DFT results

Task: estimate the r2SCAN result for fcc Au symmetric tilt Σ5 (310)/[001] GB with Sn solute (one solute atom per 0.54 nm²) (remark: this method missed its lab check).
Answer: segregation energy from a substitutional site in bulk Au (negative if bound) (most stable site) -0.59 eV